a system of composition CHBr2(CN) was studied in our DFT code (PBE-D3), where its magnitude of the lattice energy equals 64.8 kJ mol⁻¹ and its mole volume equals 74.5 cm³/mol.
SiHFBr(CH3) was studied in VASP (PBE-MBD), where its magnitude of the lattice energy equals 41.8 kJ mol⁻¹ and its mole volume equals 70.4 cm³/mol.
a system of composition CF2I2 was studied in VASP (PBE-MBD), where its magnitude of the lattice energy equals 45.5 kJ mol⁻¹ and its mole volume equals 81.6 cm³/mol.
a system of composition CH2Br2 was studied in r2SCAN-D4, where its magnitude of the lattice energy equals 48.4 kJ mol⁻¹.
Within our DFT code (PBE-D3), GeHBr2(CN) is found to have a magnitude of the lattice energy of 70.0 kJ mol⁻¹ and a mole volume of 82.9 cm³/mol.
Within Quantum ESPRESSO (B86bPBE-XDM), a system of composition SiH2FCl is found to have a magnitude of the lattice energy of 34.0 kJ mol⁻¹, a mole volume of 49.3 cm³/mol and a D_calc of 1.72 g/cm³.